{"compound": "Bi2ScSbSe6", "space_group": "Cm", "method": "r2SCAN-L", "mh* (harmonic average over directions) [m₀]": 0.691}
{"compound": "Cs3Na3As2", "space_group": "R-3m", "method": "DFT-PBEsol", "remark": "doubtful: the gap is so narrow that the bands may be inverted", "mh* (harmonic average over directions) [m₀]": 1.546}
{"compound": "ReLaK2N4", "space_group": "I-4", "method": "DFT-PBEsol", "mh* (harmonic average over directions) [m₀]": 2.520}
{"compound": "Ca7Ba2Se3Te6", "space_group": "Cm", "method": "DFT-HSE06", "mh* (harmonic average over directions) [m₀]": 0.389, "energy of mixing ΔE_mix (reference states: Ca3SeTe2 and Ba3SeTe2, both in space group P-3m1) [meV atom⁻¹]": 34.73}
{"compound": "Ba8Sb3AsH4", "space_group": "I4mm", "method": "DFT-HSE06", "mh* (harmonic average over directions) [m₀]": 0.391, "energy of mixing ΔE_mix (reference states: Ba2SbH and Ba2AsH, both in space group P4/nmm) [meV atom⁻¹]": 5.154}
{"compound": "Na2Ba2SeSF2", "space_group": "Imma", "method": "DFT-r2SCAN", "mh* (harmonic average over directions) [m₀]": 1.157, "energy of mixing ΔE_mix (reference states: BaNaSeF and BaNaSF, both in space group P4/nmm) [meV atom⁻¹]": 3.409}
{"compound": "MgSb2F8", "space_group": "C2/m", "method": "rVV10", "mh* (harmonic average over directions) [m₀]": 2.020, "isotropic shear modulus μ (Hill approximation) [GPa]": 18.18, "Young's modulus (Voigt–Reuss–Hill average) [GPa]": 48.61, "Hill-averaged Poisson ratio": 0.337}
{"compound": "Al4PN3", "space_group": "Pm-3m", "method": "LAK", "mh* (harmonic average over directions) [m₀]": 0.446}
{"compound": "ZrSnBr6", "space_group": "C2/m", "method": "HSE06+D3", "remark": "doubtful", "mh* (harmonic average over directions) [m₀]": 0.417}
{"compound": "LaSbO4", "space_group": "C2/c", "method": "DFT-r2SCAN", "remark": "doubtful", "mh* (harmonic average over directions) [m₀]": 2.000}
{"compound": "Ca2ScIn3O8", "space_group": "Cm", "method": "DFT-PBEsol", "remark": "doubtful", "mh* (harmonic average over directions) [m₀]": 2.368}
{"compound": "SnGeS3", "space_group": "P21/c", "system": "atomically thin sheet, 1-layer-thick film", "method": "rev-vdW-DF2", "remark": "doubtful: two programs disagree under rev-vdW-DF2", "mh* (harmonic average over directions) [m₀]": 1.252}
{"compound": "Sc5RbSe8", "space_group": "C2/m", "method": "DFT-r2SCAN", "mh* (harmonic average over directions) [m₀]": 0.377}
{"compound": "TaCu2LiSe3S", "space_group": "Cm", "method": "WC", "remark": "doubtful", "mh* (harmonic average over directions) [m₀]": 0.732}
{"compound": "SrCaS2", "space_group": "I41/amd", "method": "vdW-DF-C09", "mh* (harmonic average over directions) [m₀]": 0.484}
{"compound": "GaAl2Te3", "space_group": "C2/m", "method": "r2SCAN+rVV10", "mh* (harmonic average over directions) [m₀]": 0.478}
{"compound": "KNaHg2Br6", "space_group": "R-3", "method": "DFT-r2SCAN", "remark": "doubtful", "mh* (harmonic average over directions) [m₀]": 1.744}
{"compound": "SnTeS4", "space_group": "C2/m", "system": "atomically thin sheet, 5 layers thick", "method": "DFT (LDA)", "mh* (harmonic average over directions) [m₀]": 0.486}
{"compound": "MnPt3O8", "space_group": "R-3m", "method": "optB88-vdW", "remark": "not the ground state", "mh* (harmonic average over directions) [m₀]": 6.768, "max. atomic spin moment ms [Bohr magnetons]": 2.739}
{"compound": "IrCs3H6", "space_group": "Fm-3m", "method": "DFT-PBEsol", "remark": "doubtful", "mh* (harmonic average over directions) [m₀]": 7.659}
{"compound": "Mg2Cd2S3Se", "space_group": "Cm", "method": "DFT-HSE06", "remark": "doubtful", "mh* (harmonic average over directions) [m₀]": 0.619}
{"compound": "Li2BrI", "space_group": "Cm", "method": "DFT-r2SCAN", "remark": "doubtful", "mh* (harmonic average over directions) [m₀]": 1.262}
{"compound": "TiIrZnGa", "space_group": "F-43m", "method": "DFT-r2SCAN", "mh* (harmonic average over directions) [m₀]": 0.487}
{"compound": "SnHf3S8", "space_group": "P2/m", "method": "rVV10", "mh* (harmonic average over directions) [m₀]": 0.642}
{"compound": "Sn3GeSSe7", "space_group": "Cm", "system": "atomically thin sheet, 2 layers thick", "method": "DFT-r2SCAN", "mh* (harmonic average over directions) [m₀]": 0.332}
{"compound": "Tl2PdCl6", "space_group": "Fm-3m", "method": "DFT-PBEsol", "mh* (harmonic average over directions) [m₀]": 1.840, "isotropic shear modulus μ (Hill approximation) [GPa]": 9.46, "Young's modulus (Voigt–Reuss–Hill average) [GPa]": 24.75, "C11 [GPa]": 30.55, "C12 [GPa]": 16.89, "C44 [GPa]": 11.77}
{"compound": "Zn8Se4Te3S", "space_group": "R3m", "method": "DFT-PBEsol", "mh* (harmonic average over directions) [m₀]": 0.209, "energy of mixing ΔE_mix (reference states: Zn2SeTe and Zn2SeS, both in space group R3m) [meV atom⁻¹]": 11.92}
{"compound": "BiYO2Se", "space_group": "Cmcm", "method": "DFT-r2SCAN", "mh* (harmonic average over directions) [m₀]": 0.632, "energy of mixing ΔE_mix (reference states: Bi2O2Se and Y2O2Se, both in space group I4/mmm) [meV atom⁻¹]": 9.706}
{"compound": "Sb2OS2", "space_group": "Cmc21", "method": "DFT-r2SCAN", "mh* (harmonic average over directions) [m₀]": 0.439}
{"compound": "Sn4ZrS10", "space_group": "C2/m", "system": "atomically thin sheet, 2 layers thick", "method": "rVV10", "mh* (harmonic average over directions) [m₀]": 0.411}
{"compound": "In2MgSeSTe2", "space_group": "P1", "method": "WC", "remark": "doubtful", "mh* (harmonic average over directions) [m₀]": 0.277}
{"compound": "MoSnIn2O8", "space_group": "Cmmm", "method": "SCAN+rVV10", "mh* (harmonic average over directions) [m₀]": 1.815}